H_i defect in amorphous In-Ga-Sn oxide, cation ratio In:Ga:Sn = 4:1:1, 155-atom supercell, sample 5 by r2SCAN (remark: a learned potential made the glass; not checked against measurements) → arithmetic mean of the energies at all O sites, relative to the lowest-energy form found, at charge +1 0.96 eV, site-to-site energy standard deviation over all O sites, charge +1 0.43 eV
wurtzite GaN (P63mc), As on N's site next to B on Ga's site, charge +2, C1 symmetry, local vibrational mode: the 5th highest of 8, mainly a stretch of As-B, in a phonon gap by r2SCAN → squared amplitude of the normalised mass-weighted eigenvector on one N atom at a distance of 1.54 Å from the defect B 0.35, fraction of the mode's kinetic energy localized on the defect's B atom 0.30, squared amplitude of the normalised mass-weighted eigenvector on one N atom at a distance of 1.55 Å from the defect B 0.12, squared amplitude of the normalised mass-weighted eigenvector on one N atom at a distance of 1.53 Å from the defect B 0.07, tilt of the defect B atom's oscillation direction away from the c-axis 64 °
Ru at the Ir(111)/N-terminated wurtzite AlN(000-1) coincidence interface, 1 solute per 0.77 nm², 4:3 surface unit cell match, twist angle 30°, AlN strain 1% and 1% by r2SCAN (remark: this method missed its lab check; an idealized interface, with no sites tried inside the AlN; the fracture surfaces are metastable) → Rice-Wang change in cleavage work per impurity atom (negative when embrittling), impurity left on the Ir side of the cleaved interface -0.06 eV, change in work of separation per unit area (solute on the Ir fracture surface) -0.01 J/m²
N adatom on Pt(111) by RPBE//rev-vdW-DF2 (remark: the same calculation in rev-vdW-DF2 missed its lab check) → formation energy referenced to gas-phase NH3 and H2 1.45 eV
elementary step SiIOCH3* → SiOCH3* + I* on the Si-terminated (210) surface of HfSi (cell with b < c < a) by optB88-vdW//rev-vdW-DF2 (remark: not checked against measurements) → surface reaction energy ΔE, each adsorbate in its own cell -0.09 eV
Nb at the (21-31) twin interface of hcp Ru, solute swapped for a Ru atom 0.2 Å from the plane of the boundary, one per 0.93 nm² of boundary area by r2SCAN (remark: this method missed its lab check) → segregation energy from substitutional solution in bulk ruthenium (negative when the solute is bound) -0.52 eV
amorphous InGaZnO4 with 6.9 OH per nm², band of the W-O stretch of O bonded to Ga and W (mixed with the Ga-O stretch of O bonded to Ga and W; one mode per cell) at the reacting site before the step O-WF5* + H2O → O-WF4(OH)* + HF (earlier: WF6 binds at O-H and loses F as HF), 1.2 nm² cell by rev-vdW-DF2 (remark: not checked against measurements; one small patch, and a learned potential made the glass) → IIR per cell (E ⊥ surface) 33 km/mol
alpha-quartz SiO2 (P3221), Sn on Si's site next to interstitial F, in its lowest form at each charge by r2SCAN (remark: not checked against measurements) → minimum eigenvalue of the elastic dipole tensor P(q = -1), electron chemical potential at the VBM (positive for a defect that expands the host) 3.6 eV, intermediate principal value of the elastic dipole tensor (positive = expansive) for charge state -1, Fermi level at the VBM 7.4 eV, elastic dipole tensor, max. principal value (q = -1, EF at VBM, > 0 for expansion) 14.0 eV
zinc-blende gallium antimonide (F-43m), V_Sb–Be_Ga complex, charge +2, C3v symmetry, local vibrational mode: the highest of 2, 2-fold degenerate by PBEsol at r2SCAN's lattice → harmonic mode frequency ω (64-site supercell, Brillouin zone sampled at one point) 515 cm⁻¹
W atom dissolved interstitially in amorphous HfO2, q = +4, EF = Eg/2 above the VBM, average of the lowest-energy sites of all cells by HSE06 on r2SCAN geometries (remark: not checked against measurements; a learned potential made the glass; an electronic state is unsure) → solution energy relative to a free W atom -6.83 eV
pristine monoclinic ZrO2(-111), reaction Zr(CH3COO)3* + CH3COOH(g) → Zr(CH3COO)4* + H* (on O) at a top Zr atom (originally bonded to 6 O), 1.33 nm² surface cell by ωB97M-V//r2SCAN+rVV10 (remark: not checked against measurements; a state may be metastable) → reaction energy for uptake of the ligand -0.57 eV
gaseous Ru(CO)(tBu-dad)⁻, doublet, anion of: carbonyl(1,4-di-tert-butyl-1,4-diazabutadiene)ruthenium by B2GP-PLYP-D3(BJ)//ωB97X-D3(BJ) → electronic energy difference E(quartet) − E(doublet) 0.20 eV